DFT results

Compound  Symmetry  Case  measured  Functional  Remark  Result
Ag5InSn2  Pmm2  at 4 GPa  -  SCAN  -  density of states N(E) averaged over approximately E_F ± 0.2 eV 0.239 states/eV per atom
ZnB2CGe  Pmn21  -  -  PBEsol  -  density of states N(E) averaged over approximately E_F ± 0.2 eV 0.154 states/eV per atom
hexagonal CdIn2HfO6  P-6m2  -  -  PBEsol  -  density of states N(E) averaged over approximately E_F ± 0.2 eV 0.109 states/eV per atom
rhombohedral Hg4Sb  R-3m  -  -  AM05  -  density of states N(E) averaged over approximately E_F ± 0.2 eV 0.372 states/eV per atom
B2 CoAl  -  -  -  r2SCAN  -  density of states N(E) averaged over approximately E_F ± 0.2 eV 0.386 states/eV per atom
monoclinic VPtS4  P2/m  2 GPa  -  PBE+D3(BJ)  -  density of states N(E) averaged over approximately E_F ± 0.2 eV 0.428 states/eV per atom; spin polarization around the Fermi energy 72.72 %; max. atomic spin moment m_s 1.139 μ_B
orthorhombic PdPtNi2  Pmm2  -  -  PBE  -  density of states N(E) averaged over approximately E_F ± 0.2 eV 1.757 states/eV per atom; average v_F 1.997 10⁵ m/s; spin polarization around the Fermi energy -76.47 %; max. atomic spin moment m_s 0.869 μ_B
1T-TiSe2  P-3m1  at 4.5 GPa  -  r2SCAN+rVV10  -  density of states N(E) averaged over approximately E_F ± 0.2 eV 0.235 states/eV per atom; average v_F 4.012 10⁵ m/s
orthorhombic TaNb2CN2  Immm  ε_biax = +3% in the (001) plane  -  LAK  -  density of states N(E) averaged over approximately E_F ± 0.2 eV 0.446 states/eV per atom
Co3NiGeSi3  R3  -1% biaxial strain in the (0001) plane  -  PBEsol  -  density of states N(E) averaged over approximately E_F ± 0.2 eV 0.394 states/eV per atom; E_strained − E_unstrained 2.786 meV per atom; mean in-plane normal stress in the tension-positive convention -4.112 GPa
rhombohedral Hf5C4N  R-3m  under biaxial strain of +3.6% in the (0001) plane, other dimensions fixed  -  PBEsol  -  density of states N(E) averaged over approximately E_F ± 0.2 eV 0.151 states/eV per atom; E_strained − E_unstrained 57.67 meV per atom; mean in-plane normal stress in the tension-positive convention 19.84 GPa
face-centered cubic Tc  -  -  Tc (hcp, P63/mmc): shear modulus 123 GPa (polycrystal, 298 K), Young's modulus 322 GPa  PW91  -  density of states N(E) averaged over approximately E_F ± 0.2 eV 1.132 states/eV per atom; average v_F 6.713 10⁵ m/s; Hill shear modulus 138.6 GPa; VRH Young's modulus 359.4 GPa; C11 429.1 GPa; C12 226.7 GPa
trigonal GeTi2C2Sn  P3m1  -  -  PBE  -  density of states N(E) averaged over approximately E_F ± 0.2 eV 0.445 states/eV per atom
hexagonal Ca2Ag2CTe  P-6m2  -  -  PBE  doubtful  density of states N(E) averaged over approximately E_F ± 0.2 eV 0.040 states/eV per atom
tetragonal LaRh2As2  P4/nmm  -  -  PBE  -  density of states N(E) averaged over approximately E_F ± 0.2 eV 0.697 states/eV per atom
cubic RuNi2Ge  Fm-3m  -  -  PBE  -  density of states N(E) averaged over approximately E_F ± 0.2 eV 1.325 states/eV per atom; average v_F 1.691 10⁵ m/s
cubic TaIr3  Pm-3m  lattice parameters set to CrIr3 values  -  PBEsol  -  density of states N(E) averaged over approximately E_F ± 0.2 eV 0.316 states/eV per atom; average v_F 6.866 10⁵ m/s
monoclinic Ru2NiCu  Cm  lattice parameters set to Co2NiCu values  -  LDA  -  density of states N(E) averaged over approximately E_F ± 0.2 eV 0.883 states/eV per atom; average v_F 3.124 10⁵ m/s
trigonal Pb2Ga2Te5  P-3m1  -  -  LDA  -  density of states N(E) averaged over approximately E_F ± 0.2 eV 0.306 states/eV per atom
orthorhombic WMoCoB2  Cmmm  -  -  PBEsol  -  density of states N(E) averaged over approximately E_F ± 0.2 eV 0.651 states/eV per atom
rhombohedral Au4SnSb  R3  2 GPa  -  LAK  -  density of states N(E) averaged over approximately E_F ± 0.2 eV 0.359 states/eV per atom
trigonal PdWTe4  P-3m1  -  -  rev-vdW-DF2  -  density of states N(E) averaged over approximately E_F ± 0.2 eV 0.556 states/eV per atom
cubic PtPbSi  F-43m  -  -  SCAN  -  density of states N(E) averaged over approximately E_F ± 0.2 eV 0.374 states/eV per atom; average v_F 8.435 10⁵ m/s
hexagonal Y2MnCoO6  P-6m2  ε_biax = +2% in the (11-20) plane  -  PBE  not the ground state  density of states N(E) averaged over approximately E_F ± 0.2 eV 0.411 states/eV per atom; spin polarization around the Fermi energy -66.56 %; max. atomic spin moment m_s 3.613 μ_B